According to r2SCAN, Ba3Ca (Fm-3m) (on the lattice of Ba3Sr) has a density of states within about 0.2 eV of the Fermi level of 1.619 states/eV per atom, a Drude plasma energy (mean over directions) of 1.554 eV and a resistivity times mean free path, ρλ (mean over directions) of 49.32 10⁻¹⁶ Ω m².

According to PBEsol, Zr5TiSi4 (P4/m) has a density of states within about 0.2 eV of the Fermi level of 0.849 states/eV per atom, a shear modulus (Hill average) of 95.76 GPa, a Young's modulus (Hill average) of 235.2 GPa, an elastic constant C11 of 283.1 GPa, an elastic constant C12 of 66.45 GPa and an elastic constant C13 of 99.90 GPa.

According to r2SCAN, CsCl-type LaCd (Pm-3m) has a density of states within about 0.2 eV of the Fermi level of 1.308 states/eV per atom, a mean Fermi velocity of 2.940 10⁵ m/s, a Drude plasma energy (mean over directions) of 3.893 eV and a resistivity times mean free path, ρλ (mean over directions) of 14.29 10⁻¹⁶ Ω m².

At the r²SCAN-L level, Y3PdAg2 (P4/mmm) (at 1.5 GPa) shows a density of states within about 0.2 eV of the Fermi level of 0.716 states/eV per atom.

At the PBEsol+SOC level, SrPdSb (No. 194) shows a density of states within about 0.2 eV of the Fermi level of 0.818 states/eV per atom.

At the HSE06 level, SrAgO2 (P4/mmm) (+1.6% uniaxial strain along [001], other dimensions held) shows a density of states within about 0.2 eV of the Fermi level of 0.124 states/eV per atom, an energy relative to the unstrained cell of 1.579 meV/atom and a uniaxial stress, positive in tension of 2.162 GPa.

At the optB88-vdW level, CaIrGaAl (No. 160) shows a density of states within about 0.2 eV of the Fermi level of 0.411 states/eV per atom and a mean Fermi velocity of 5.031 10⁵ m/s.

According to HSE06, VFeSb (No. 194) (+1.5% strain applied along the [1-100] axis) has a density of states within about 0.2 eV of the Fermi level of 0.446 states/eV per atom.

According to SCAN, PtPd5 (No. 187) (at the lattice parameters of PtAg5) has a density of states within about 0.2 eV of the Fermi level of 2.366 states/eV per atom.

At the r2SCAN level, AgIn (No. 63) shows a density of states within about 0.2 eV of the Fermi level of 0.308 states/eV per atom, a Drude plasma energy (mean over directions) of 7.662 eV and a resistivity times mean free path, ρλ (mean over directions) of 10.79 10⁻¹⁶ Ω m².

According to r2SCAN, Cu3Sn (P63/mmc) (+1% biaxial strain in the (0001) plane) has a density of states within about 0.2 eV of the Fermi level of 0.280 states/eV per atom, an energy relative to the unstrained cell of 1.477 meV/atom and a mean in-plane stress, positive in tension of 1.707 GPa.

According to SCAN, NbPtAl2 (No. 123) (-0.75% strain applied along the [001] axis) (remark: doubtful: it relaxed to a cell whose proportions differ from the given one's by over 8%) has a density of states within about 0.2 eV of the Fermi level of 0.405 states/eV per atom, a mean Fermi velocity of 5.762 10⁵ m/s, an energy relative to the unstrained cell of 0.377 meV/atom and a uniaxial stress, positive in tension of -1.017 GPa.